Computed values

troilite (iron(II) sulfide) (space group No. 190) was studied in r2SCAN+rVV10, where its shear modulus of elasticity equals 32 GPa and its tensile modulus equals 87 GPa.

MoCoNi$_2$O$_6$ (space group No. 2) was studied in r2SCAN+U, where its calculated band-gap energy equals 0.52 eV.

Within DFT-r2SCAN, the (113) surface of Re$_2$RuO$_6$ (space group No. 136) is found to have a surface energy γ of 1.48 J m⁻².

The (102) surface of ZnCoBaAs$_2$ (space group No. 119) was studied in DFT-PBEsol, where its surface energy γ equals 0.69 J m⁻².

Within DFT-r2SCAN, Nb2N3 (space group Immm) (no spin) is found to have a density of 6.28 g/cm3, a crystal binding energy relative to isolated atoms of 6.56 eV per atom and a Fermi-level density of states of 0.255 per eV per atom.

Within r2SCAN+rVV10, TiCrZnSe$_3$S (space group No. 44) is found to have a net spin moment of 0.00 μ_B/atom.

Within DFT-r2SCAN, InNiC (space group No. 6) is found to have a density of 6.77 g/cm3, an energy relative to competing phases of 68 meV/atom, a crystal binding energy relative to isolated atoms of 4.97 eV per atom and a Fermi-level density of states of 0.34 per eV per atom.

Within DFT-r2SCAN, Tc$_2$CrW (space group No. 225) is found to have a maximum on-site magnetic moment of 2.40 μ_B, a saturation magnetic polarisation J$_s$ of 0.00 T, a magnitude of the spin polarisation of the Fermi-level density of states of 0.00 % and a ferromagnetic stabilization energy relative to the lowest competing magnetic order of -37 meV per magnetic atom.